Simulation summary

## cubic NiAl(111) grown on rhombohedral InSe(0001)
r²SCAN+rVV10 results
shortest nearest-neighbor distance across the interface: 2.28 Å
interfacial dipole shift: 0.04 eV

## MoRh3 contact to GaN(000-1)
r²SCAN with HSE06 band edges results
remark: this method failed its lab check
Schottky barrier Φ_n: 1.51 eV
Schottky barrier Φ_p: 1.65 eV

## tetragonal InGaP2(100) [zincblende (110)]/cubic GaAs(110)
r²SCAN+rVV10 with dielectric-dependent hybrid r²SCAN band edges results
remark: not checked against measurements
valence band discontinuity ΔE_v (positive if higher in InGaP2): -0.37 eV
conduction band discontinuity ΔE_c (positive if higher in InGaP2): 0.17 eV
experiment: the interface of GaAs with In0.5Ga0.5P: conduction band offset = 0.12 eV (In0.5Ga0.5P's edge is the higher); the interface of In0.5Ga0.5P with GaAs: valence band offset = 0.24 eV (in size, capacitance profiling)

## Zr2Pd contact to Si(001)
r²SCAN with HSE06 band edges results
remark: this method failed its lab check
Schottky barrier Φ_n: 0.29 eV
Schottky barrier Φ_p: 0.83 eV

## WIr3 contact to β-Ga2O3(100)
r²SCAN with HSE06 band edges results
remark: this method failed its lab check
Schottky barrier Φ_n: 0.57 eV
Schottky barrier Φ_p: 3.62 eV

## cubic ZrRh3(100) grown on cubic Ag3PO4(100)
r²SCAN+rVV10 results
remark: this method failed a lab check: work of separation
W_sep: 2.79 J/m^2

## fcc Cu(110)/cubic CdS(110)
r²SCAN+rVV10 with HSE06 band edges results
remark: this method failed a lab check: a barrier's change between two metals on one substrate
Schottky barrier Φ_n: 0.29 eV
Schottky barrier Φ_p: 1.82 eV
experiment: Cu on CdS: Schottky barrier for electrons = 0.5 eV (300 K, n-type)

## fluorite-type PtIn2(110) grown on trigonal HfS2(0001)
r²SCAN+rVV10 results
shortest nearest-neighbor distance across the interface: 2.43 Å
interfacial dipole shift: -0.70 eV